First-principles data

Q: What does B3LYP-D4/C-PCM give for the third transition state in the aqueous cleavage of the Si-N bond of Si(NHSiH3)(OSiH3)(OH)-NHSiH3 (a cluster model of silicon oxynitride) by HF2⁻ (3 further explicit waters, etchant at 1 mol/L, associative path; at this point: Si-N breaks)?
A: The Si-N distance (bond to the leaving group) is 2.528 Å and the magnitude of the imaginary frequency is 131 cm-1.

Task: estimate the DFT-r2SCAN result for Cl on O's site in amorphous In-Ga-Zn oxide (In:Ga:Zn = 1:2:1) (at an O site originally bonded to Zn at 1.93 Å, Zn at 1.94 Å, Zn at 2.01 Å, Ga at 2.02 Å, Fermi level at the conduction band minimum, against ½Cl2 and ½O2) (remark: a learned potential made the glass; not checked against measurements; one site in one model).
Answer: formation energy (charge +1) 0.51 eV